Relaxed structures from a DFT study of interstitial Ga at the 30° Shockley partial in Si (Fd-3m)

They can include metastable forms and reference structures, such as a clean host or a free molecule. Learned potentials proposed many of the starting structures, and made any amorphous part.

The defect in the dipole's cell (GaSi576, charge +1), relaxed in r2SCAN:
577
Lattice="20.5541 -18.8822 0.9265 19.5229 18.8822 -0.7957 0 0 15.3992" pbc="T T T"
Si 11.992 9.028 -0.318
Si 27.565 9.826 -0.264
Si 16.498 5.889 -0.151
Si 25.379 6.674 -0.178
Si 25.36 9.022 -0.185
Si 14.232 9.808 -0.2
Si 14.262 12.175 -0.176
Si 16.548 3.533 -0.086
Si 23.221 3.533 -0.075
Si 23.169 5.885 -0.127
Si 18.723 6.668 -0.124
Si 18.706 9.024 -0.137
Si 20.929 9.807 -0.134
Si 20.939 12.164 -0.103
Si 16.503 12.951 -0.111
Si 23.158 12.95 -0.13
Si 23.193 15.306 -0.063
Si 21.014 2.742 -0.049
Si 16.565 15.309 -0.034
Si 18.805 16.108 -0.012
Si 12.377 -0.41 0.141
Si 18.91 -0.397 0.08
Si 14.548 0.39 0.067
Si 21.114 0.388 0.058
Si 12.42 -2.777 0.267
Si 25.743 -2.749 0.254
Si 28.08 -6.665 0.402
Si 10.287 -6.033 0.437
Si 10.282 -3.725 0.438
Si 30.323 -5.867 0.505
Si 30.32 -3.474 0.45
Si 8.047 -6.725 0.557
Si 5.876 -2.772 0.673
Si 32.611 -2.738 0.843
Si 5.951 -0.391 0.851
Si 3.787 0.411 0.944
Si 39.556 -0.407 1.074
Si 37.368 0.404 1.13
Si 4.064 2.766 1.165
Si 6.332 3.531 1.245
Si 6.375 5.896 1.32
Si 32.895 -0.374 1.351
Si 33.121 3.612 1.442
Si 33.135 5.952 1.484
Si 8.625 6.648 1.518
Si 28.699 6.716 1.607
Si 28.687 9.056 1.631
Si 10.876 9.836 1.58
Si 9.184 -0.623 1.718
Si 10.948 2.695 1.681
Si 30.915 2.87 1.655
Si 13.134 5.88 1.681
Si 26.503 5.898 1.733
Si 15.357 9.03 1.739
Si 24.251 9.801 1.75
Si 24.345 2.747 1.848
Si 13.171 3.517 1.762
Si 26.543 3.544 1.782
Si 19.84 5.882 1.81
Si 15.365 6.668 1.759
Si 22.056 6.666 1.799
Si 22.036 9.019 1.788
Si 17.589 9.809 1.785
Si 24.253 12.15 1.777
Si 17.609 12.168 1.817
Si 19.837 12.954 1.832
Si 28.852 -0.379 1.922
Si 24.469 0.394 1.938
Si 17.676 2.745 1.862
Si 19.893 3.528 1.866
Si 19.889 15.311 1.906
Si 22.113 16.108 1.886
Si 15.593 -0.399 2.041
Si 22.265 -0.4 1.974
Si 11.244 0.369 2.037
Si 17.798 0.393 2.002
Si 17.966 -16.109 2.101
Si 20.193 -15.316 2.082
Si 20.172 -3.535 2.112
Si 15.722 -2.752 2.128
Si 22.389 -2.752 2.118
Si 20.24 -12.958 2.153
Si 15.824 -12.153 2.208
Si 22.47 -12.176 2.169
Si 15.821 -9.805 2.232
Si 22.485 -9.817 2.198
Si 18.037 -9.024 2.194
Si 24.718 -9.039 2.244
Si 18.013 -6.671 2.18
Si 24.706 -6.677 2.222
Si 13.569 -5.904 2.244
Si 20.23 -5.889 2.17
Si 13.524 -3.551 2.193
Si 26.897 -3.528 2.215
Si 26.938 -5.891 2.3
Si 9.168 -2.883 2.329
Si 29.125 -2.708 2.301
Si 30.918 0.617 2.313
Si 29.199 -9.851 2.402
Si 11.386 -9.063 2.35
Si 11.373 -6.725 2.372
Si 31.454 -6.665 2.47
Si 6.941 -5.955 2.501
Si 6.959 -3.616 2.548
Si 33.702 -5.908 2.665
Si 7.254 0.366 2.7
Si 33.765 -3.542 2.766
Si 36.028 -2.771 2.828
Si 2.718 -0.405 2.863
Si 0.529 0.402 2.918
Si 36.312 -0.42 3.053
Si 34.166 0.416 3.206
Si 7.476 2.707 3.153
Si 34.21 2.792 3.326
Si 32.028 6.72 3.427
Si 9.746 3.434 3.537
Si 29.792 3.717 3.541
Si 9.751 5.825 3.478
Si 29.789 6.027 3.542
Si 11.993 9.029 3.535
Si 11.987 6.648 3.579
Si 27.58 9.812 3.583
Si 14.315 2.737 3.728
Si 27.653 2.773 3.707
Si 16.492 5.885 3.7
Si 23.179 5.885 3.72
Si 18.718 6.666 3.727
Si 25.39 6.675 3.667
Si 18.705 9.024 3.712
Si 25.367 9.026 3.663
Si 14.23 9.813 3.652
Si 20.929 9.809 3.716
Si 14.255 12.183 3.68
Si 20.944 12.166 3.745
Si 16.498 12.954 3.745
Si 23.166 12.953 3.718
Si 27.704 0.407 3.825
Si 21.022 2.743 3.798
Si 16.54 3.527 3.766
Si 23.23 3.531 3.772
Si 16.556 15.313 3.829
Si 23.214 15.31 3.783
Si 18.794 16.108 3.846
Si 18.951 -0.395 3.917
Si 25.529 -0.398 3.902
Si 14.435 0.387 3.948
Si 21.154 0.391 3.896
Si 21.277 -16.113 4
Si 23.519 -15.319 4.024
Si 19.052 -2.748 4.027
Si 12.223 -0.428 4.047
Si 16.895 -15.301 4.053
Si 23.575 -12.96 4.097
Si 16.922 -12.947 4.116
Si 19.141 -12.166 4.088
Si 19.145 -9.81 4.116
Si 21.369 -9.03 4.119
Si 21.348 -6.674 4.103
Si 16.901 -5.89 4.106
Si 23.574 -5.896 4.131
Si 16.845 -3.538 4.052
Si 23.521 -3.54 4.063
Si 12.413 -2.773 4.123
Si 25.742 -2.745 4.103
Si 25.817 -12.186 4.162
Si 12.508 -9.83 4.246
Si 25.842 -9.819 4.183
Si 14.712 -9.026 4.166
Si 14.691 -6.677 4.157
Si 28.082 -9.04 4.299
Si 28.09 -6.66 4.252
Si 10.243 -5.913 4.293
Si 10.223 -3.552 4.301
Si 30.348 -3.455 4.289
Si 8.044 -6.724 4.407
Si 30.33 -5.843 4.351
Si 5.917 -2.791 4.515
Si 6.13 -0.429 4.639
Si 32.629 -2.732 4.671
Si 3.922 0.393 4.75
Si 30.939 0.62 4.766
Si 39.503 -0.408 4.965
Si 37.315 0.401 5.036
Si 4.082 2.757 5.005
Si 32.986 -0.404 5.061
Si 6.345 3.521 5.078
Si 6.384 5.889 5.161
Si 33.133 3.627 5.267
Si 33.141 5.962 5.331
Si 30.932 2.88 5.379
Si 8.63 6.646 5.364
Si 10.873 9.841 5.43
Si 10.92 2.681 5.545
Si 13.125 5.869 5.534
Si 28.693 6.727 5.502
Si 28.686 9.063 5.503
Si 13.156 3.502 5.616
Si 26.537 3.55 5.631
Si 26.498 5.903 5.589
Si 15.359 6.662 5.609
Si 22.058 6.666 5.644
Si 15.355 9.026 5.587
Si 22.036 9.018 5.635
Si 17.588 9.805 5.634
Si 24.25 9.8 5.598
Si 24.249 12.147 5.63
Si 28.98 -0.362 5.686
Si 17.68 2.746 5.707
Si 24.34 2.748 5.705
Si 19.896 3.529 5.712
Si 19.842 5.883 5.656
Si 17.611 12.164 5.664
Si 19.841 12.952 5.679
Si 22.124 16.109 5.728
Si 15.628 -0.4 5.845
Si 22.245 -0.401 5.849
Si 17.823 0.394 5.822
Si 24.441 0.394 5.822
Si 19.896 15.31 5.75
Si 20.187 -15.314 5.941
Si 17.96 -16.111 5.963
Si 20.237 -12.957 6.007
Si 22.467 -12.171 6.023
Si 22.486 -9.812 6.048
Si 18.039 -9.021 6.046
Si 18.012 -6.669 6.034
Si 20.229 -5.889 6.022
Si 13.531 -3.554 6.041
Si 20.172 -3.535 5.964
Si 15.727 -2.753 5.969
Si 22.388 -2.753 5.968
Si 11.087 0.349 5.987
Si 15.828 -12.148 6.054
Si 15.823 -9.8 6.082
Si 24.72 -9.033 6.096
Si 24.712 -6.67 6.071
Si 13.574 -5.906 6.086
Si 26.947 -5.879 6.146
Si 26.914 -3.512 6.061
Si 29.151 -2.692 6.133
Si 11.386 -9.065 6.175
Si 11.377 -6.728 6.173
Si 29.2 -9.853 6.251
Si 31.445 -6.657 6.319
Si 9.142 -2.873 6.307
Si 6.935 -5.958 6.355
Si 6.942 -3.621 6.426
Si 33.691 -5.899 6.524
Si 33.735 -3.532 6.611
Si 35.997 -2.764 6.684
Si 2.778 -0.404 6.663
Si 0.586 0.401 6.733
Si 7.09 0.395 6.653
Si 36.163 -0.401 6.942
Si 9.14 -0.62 6.962
Si 7.447 2.725 7.023
Si 33.961 0.425 7.061
Si 34.162 2.788 7.173
Si 9.744 5.831 7.331
Si 32.028 6.725 7.276
Si 9.731 3.442 7.393
Si 29.84 3.565 7.373
Si 29.826 5.922 7.384
Si 11.982 6.649 7.429
Si 11.991 9.03 7.382
Si 27.565 9.827 7.434
Si 27.655 2.771 7.548
Si 16.498 5.889 7.548
Si 25.378 6.676 7.517
Si 25.36 9.024 7.513
Si 14.231 9.81 7.5
Si 14.258 12.179 7.523
Si 27.832 0.424 7.614
Si 14.329 2.737 7.574
Si 21.013 2.742 7.649
Si 16.548 3.533 7.613
Si 23.22 3.533 7.621
Si 23.169 5.886 7.571
Si 18.723 6.668 7.576
Si 18.706 9.024 7.562
Si 20.929 9.807 7.566
Si 20.939 12.163 7.597
Si 23.158 12.95 7.57
Si 16.5 12.953 7.588
Si 23.194 15.306 7.637
Si 25.624 -0.395 7.723
Si 16.559 15.312 7.665
Si 18.801 16.108 7.689
Si 21.291 -16.113 7.845
Si 12.377 -0.41 7.84
Si 18.909 -0.397 7.777
Si 14.549 0.39 7.766
Si 21.113 0.389 7.752
Si 16.864 -15.312 7.905
Si 23.531 -15.322 7.865
Si 23.581 -12.962 7.941
Si 19.132 -12.17 7.94
Si 16.837 -3.535 7.904
Si 23.527 -3.535 7.91
Si 19.044 -2.749 7.876
Si 25.752 -2.744 7.946
Si 16.91 -12.955 7.967
Si 25.823 -12.193 8.006
Si 19.144 -9.813 7.966
Si 25.843 -9.823 8.03
Si 14.706 -9.028 8.017
Si 21.369 -9.03 7.97
Si 14.68 -6.679 8.01
Si 21.352 -6.673 7.952
Si 16.891 -5.889 7.957
Si 23.578 -5.893 7.979
Si 12.42 -2.777 7.966
Si 12.492 -9.812 8.097
Si 28.082 -9.041 8.148
Si 28.085 -6.66 8.101
Si 10.287 -6.034 8.136
Si 10.282 -3.725 8.137
Si 30.326 -3.445 8.143
Si 30.32 -5.837 8.203
Si 8.047 -6.724 8.255
Si 5.877 -2.773 8.373
Si 32.595 -2.719 8.531
Si 5.952 -0.392 8.551
Si 3.789 0.411 8.645
Si 39.547 -0.407 8.777
Si 37.355 0.401 8.833
Si 4.064 2.765 8.865
Si 6.332 3.531 8.945
Si 32.825 -0.38 8.985
Si 6.376 5.895 9.019
Si 33.116 3.616 9.135
Si 33.134 5.955 9.182
Si 8.625 6.648 9.218
Si 30.903 2.896 9.337
Si 28.695 6.726 9.307
Si 28.686 9.063 9.332
Si 10.874 9.839 9.279
Si 9.185 -0.624 9.418
Si 10.948 2.695 9.38
Si 13.135 5.879 9.379
Si 26.499 5.908 9.43
Si 15.357 9.03 9.437
Si 24.252 9.801 9.449
Si 24.341 2.749 9.546
Si 13.172 3.516 9.461
Si 26.535 3.557 9.471
Si 19.84 5.882 9.509
Si 15.365 6.668 9.458
Si 22.057 6.666 9.498
Si 22.037 9.018 9.487
Si 17.589 9.809 9.484
Si 24.253 12.149 9.476
Si 17.608 12.168 9.514
Si 19.837 12.953 9.531
Si 28.824 -0.377 9.612
Si 24.461 0.395 9.624
Si 17.676 2.745 9.561
Si 19.893 3.528 9.565
Si 19.887 15.31 9.605
Si 22.113 16.107 9.586
Si 15.594 -0.399 9.74
Si 22.259 -0.4 9.67
Si 11.245 0.368 9.737
Si 17.799 0.393 9.7
Si 17.964 -16.113 9.801
Si 20.191 -15.317 9.782
Si 20.171 -3.535 9.81
Si 15.723 -2.752 9.827
Si 22.387 -2.751 9.812
Si 20.239 -12.96 9.853
Si 15.822 -12.152 9.907
Si 22.469 -12.177 9.869
Si 15.821 -9.804 9.931
Si 22.484 -9.817 9.897
Si 18.037 -9.023 9.893
Si 24.717 -9.04 9.943
Si 18.013 -6.671 9.88
Si 24.705 -6.677 9.92
Si 13.569 -5.903 9.944
Si 20.23 -5.889 9.868
Si 13.525 -3.55 9.893
Si 26.895 -3.527 9.913
Si 30.884 0.629 9.896
Si 26.936 -5.89 9.997
Si 9.168 -2.883 10.029
Si 29.118 -2.701 9.994
Si 29.199 -9.852 10.101
Si 11.386 -9.061 10.051
Si 11.374 -6.723 10.073
Si 31.448 -6.66 10.162
Si 6.942 -5.956 10.201
Si 6.96 -3.617 10.248
Si 33.696 -5.905 10.366
Si 33.741 -3.539 10.44
Si 7.256 0.366 10.399
Si 36.01 -2.773 10.524
Si 2.719 -0.406 10.562
Si 0.53 0.401 10.616
Si 36.275 -0.418 10.753
Si 34.109 0.393 10.843
Si 7.476 2.707 10.852
Si 34.196 2.772 11.014
Si 32.027 6.719 11.127
Si 9.746 3.433 11.237
Si 29.786 3.726 11.233
Si 9.751 5.825 11.177
Si 29.785 6.034 11.241
Si 11.992 9.028 11.231
Si 11.987 6.647 11.277
Si 27.58 9.812 11.286
Si 14.315 2.737 11.427
Si 27.64 2.798 11.398
Si 16.492 5.885 11.399
Si 23.179 5.885 11.421
Si 18.719 6.666 11.426
Si 25.388 6.678 11.367
Si 18.705 9.023 11.411
Si 25.366 9.028 11.364
Si 14.23 9.812 11.351
Si 20.929 9.808 11.415
Si 14.254 12.182 11.376
Si 20.945 12.165 11.444
Si 16.496 12.952 11.442
Si 23.167 12.952 11.417
Si 27.652 0.437 11.468
Si 21.021 2.744 11.498
Si 16.541 3.527 11.466
Si 23.228 3.532 11.471
Si 16.549 15.31 11.521
Si 23.215 15.309 11.482
Si 18.789 16.107 11.543
Si 18.95 -0.395 11.617
Si 25.498 -0.399 11.598
Si 14.436 0.387 11.648
Si 21.153 0.391 11.594
Si 21.276 -16.113 11.699
Si 16.883 -15.311 11.748
Si 23.518 -15.32 11.724
Si 19.052 -2.748 11.725
Si 12.224 -0.427 11.747
Si 16.916 -12.954 11.814
Si 23.575 -12.961 11.797
Si 19.136 -12.17 11.787
Si 19.143 -9.813 11.815
Si 21.367 -9.032 11.818
Si 21.345 -6.676 11.802
Si 16.901 -5.89 11.806
Si 23.571 -5.898 11.829
Si 16.845 -3.538 11.752
Si 23.511 -3.542 11.76
Si 12.413 -2.773 11.824
Si 25.729 -2.744 11.792
Si 25.817 -12.187 11.861
Si 12.508 -9.831 11.947
Si 25.841 -9.82 11.882
Si 14.712 -9.026 11.866
Si 14.691 -6.677 11.857
Si 28.087 -6.662 11.948
Si 28.081 -9.042 11.998
Si 10.243 -5.913 11.994
Si 30.326 -5.847 12.049
Si 10.223 -3.552 12.001
Si 30.337 -3.457 11.982
Si 8.045 -6.724 12.109
Si 5.917 -2.791 12.215
Si 6.131 -0.429 12.338
Si 30.9 0.63 12.338
Si 32.62 -2.744 12.37
Si 3.924 0.393 12.447
Si 39.498 -0.408 12.659
Si 37.308 0.402 12.722
Si 4.083 2.757 12.704
Si 32.951 -0.405 12.754
Si 6.346 3.52 12.778
Si 6.384 5.888 12.86
Si 33.128 3.609 12.959
Si 33.137 5.95 13.028
Si 30.922 2.865 13.065
Si 8.63 6.645 13.063
Si 10.874 9.836 13.128
Si 10.92 2.681 13.245
Si 13.125 5.869 13.233
Si 28.696 6.721 13.208
Si 28.687 9.059 13.207
Si 28.914 -0.354 13.329
Si 13.156 3.501 13.316
Si 26.532 3.555 13.332
Si 26.496 5.906 13.291
Si 15.359 6.661 13.309
Si 22.058 6.665 13.345
Si 15.355 9.024 13.285
Si 22.036 9.018 13.336
Si 17.589 9.804 13.333
Si 24.251 9.799 13.299
Si 24.248 12.147 13.33
Si 17.681 2.746 13.407
Si 24.337 2.749 13.406
Si 19.896 3.529 13.412
Si 19.842 5.883 13.357
Si 17.612 12.164 13.361
Si 19.841 12.952 13.377
Si 19.896 15.309 13.447
Si 22.123 16.109 13.426
Si 15.628 -0.4 13.546
Si 17.824 0.394 13.523
Si 24.432 0.396 13.525
Si 20.185 -15.315 13.638
Si 22.238 -0.401 13.551
Si 17.956 -16.112 13.658
Si 20.235 -12.958 13.705
Si 22.465 -12.172 13.721
Si 22.484 -9.813 13.747
Si 18.036 -9.025 13.745
Si 18.01 -6.672 13.734
Si 20.227 -5.891 13.722
Si 13.531 -3.554 13.741
Si 20.169 -3.536 13.664
Si 15.728 -2.753 13.669
Si 22.384 -2.753 13.668
Si 11.087 0.349 13.687
Si 15.824 -12.154 13.752
Si 15.82 -9.805 13.781
Si 24.718 -9.035 13.795
Si 24.707 -6.671 13.77
Si 13.574 -5.907 13.786
Si 26.943 -5.885 13.843
Si 26.88 -3.518 13.756
Si 29.122 -2.714 13.821
Si 29.199 -9.854 13.949
Si 11.387 -9.066 13.876
Si 11.377 -6.729 13.873
Si 31.448 -6.664 14.013
Si 9.142 -2.872 14.007
Si 6.935 -5.958 14.056
Si 6.942 -3.621 14.126
Si 33.693 -5.906 14.224
Si 33.738 -3.538 14.306
Si 36 -2.771 14.383
Si 2.778 -0.404 14.359
Si 0.586 0.401 14.426
Si 7.089 0.395 14.352
Si 36.182 -0.41 14.635
Si 9.139 -0.62 14.662
Si 7.447 2.725 14.722
Si 33.985 0.425 14.764
Si 34.163 2.79 14.874
Ga 30.985 -0.669 14.953
Si 9.744 5.83 15.031
Si 32.029 6.716 14.975
Si 9.731 3.442 15.093
Si 29.849 3.534 15.081
Si 29.832 5.901 15.087
Si 11.983 6.648 15.128
Si 27.654 2.769 15.246
Si 27.817 0.42 15.318
Si 14.328 2.737 15.274
Si 25.611 -0.402 15.427
Si 21.29 -16.113 15.542
Si 16.866 -15.312 15.603
Si 23.53 -15.322 15.564
Si 23.58 -12.963 15.64
Si 19.132 -12.171 15.639
Si 16.837 -3.536 15.604
Si 23.519 -3.539 15.612
Si 19.044 -2.75 15.578
Si 16.909 -12.954 15.665
Si 25.823 -12.194 15.705
Si 19.144 -9.814 15.665
Si 25.841 -9.825 15.73
Si 14.706 -9.032 15.717
Si 21.368 -9.032 15.67
Si 14.68 -6.682 15.709
Si 21.35 -6.675 15.652
Si 16.89 -5.89 15.657
Si 23.576 -5.895 15.68
Si 12.492 -9.818 15.796
Si 28.08 -9.045 15.846
